Computed values

r2SCAN+rVV10 run on β-Si₃N₄(0001) (NH₂: 6.0 nm⁻², NH: 6.0 nm⁻²), band of the antisymmetric N-H stretch of weakly hydrogen-bonded NH2 bonded to Hf and Si (the lower in wavenumber of 2 such; one mode per cell) at the reacting site before the step N-HfCl(NH2)2* + NH3 → N-Hf(NH2)3* + HCl (earlier: HfCl4 binds at N-H and loses Cl as HCl, then NH3 replaces the grafted group's Cl with NH2, releasing HCl (twice)), 1.5 nm² cell (remark: such values missed their lab check in r2SCAN+rVV10; rough for a hydrogen-bonded group) finished: anharmonic wavenumber (Morse estimate) = 3361 cm-1
r2SCAN+rVV10 run on Q³ α-cristobalite SiO₂(101) surface (4.9 SiOH nm⁻²), band of the O-H stretch of weakly hydrogen-bonded OH bonded to Si (the 2nd highest in wavenumber of 3 such; one mode per cell) at the reacting site after the step O-H* + HfI4 → O-HfI3* + HI, 1.6 nm² cell (remark: such values missed their lab check in r2SCAN+rVV10; the product may have lower forms; rough for a hydrogen-bonded group) finished: anharmonic wavenumber (Morse estimate) = 3511 cm-1